Formula  Symmetry  Case  Theory  Result
CaGaO6SrTa  No. 82  +2.4% biaxial strain in the (001) plane  r²SCAN  E(ε) − E(0) 11.08 meV atom⁻¹; mean in-plane stress σ_∥ (positive = tensile) 6.179 GPa
Cs2Pb2Cl3Br3  Cm  +1.6% biaxial strain in the (100) plane, other dimensions held  PET-OMAD-S+D3(BJ) (machine-learned potential)  E(ε) − E(0) 2.796 meV atom⁻¹; mean in-plane stress σ_∥ (positive = tensile) 0.724 GPa
purple plague (AuAl2)  Fm-3m  -1% uniaxial strain along [111]  PET-OMAD-S (machine-learned potential)  E(ε) − E(0) 0.761 meV atom⁻¹; σ (uniaxial, tension positive) -1.328 GPa
Ba2ZrPbO6  Fm-3m  +2% biaxial strain in the (111) plane  PBE  E(ε) − E(0) 8.935 meV atom⁻¹; mean in-plane stress σ_∥ (positive = tensile) 4.598 GPa
Al2Ga3In3N8  No. 8  +1.5% biaxial strain in the (100) plane  GFN1-xTB (tight binding)  E(ε) − E(0) 3.270 meV atom⁻¹; mean in-plane stress σ_∥ (positive = tensile) 2.378 GPa
Mg5ZnO6  C2/m  +1.5% biaxial strain in the (010) plane, other dimensions held  PBE  E(ε) − E(0) 4.741 meV atom⁻¹; mean in-plane stress σ_∥ (positive = tensile) 5.432 GPa
CoIrRuTa  No. 47  +2.4% uniaxial strain along [010]  PET-OMat-S (machine-learned potential)  E(ε) − E(0) 5.993 meV atom⁻¹; σ (uniaxial, tension positive) 5.596 GPa
GaInN2  No. 156  +4.5% biaxial strain in the (0001) plane  GFN1-xTB (tight binding)  E(ε) − E(0) 27.34 meV atom⁻¹; mean in-plane stress σ_∥ (positive = tensile) 6.136 GPa
AsGaInSb  No. 160  +3.6% biaxial strain in the (0001) plane  MACE-MPA-0 (machine-learned potential)  E(ε) − E(0) 22.21 meV atom⁻¹; mean in-plane stress σ_∥ (positive = tensile) 3.221 GPa
GeSnTe2  No. 166  +3.6% biaxial strain in the (0001) plane  MACE-MPA-0 (machine-learned potential)  E(ε) − E(0) 12.67 meV atom⁻¹; mean in-plane stress σ_∥ (positive = tensile) 1.856 GPa
NbO4Y  No. 13  +1.6% biaxial strain in the (001) plane  PET-MAD-S 1.6 (machine-learned potential)  E(ε) − E(0) 5.141 meV atom⁻¹; mean in-plane stress σ_∥ (positive = tensile) 4.054 GPa
O4SiZn2 phase II  -  +1.5% biaxial strain in the (001) plane, other dimensions held  PET-OMat-S (machine-learned potential)  E(ε) − E(0) 4.670 meV atom⁻¹; mean in-plane stress σ_∥ (positive = tensile) 4.115 GPa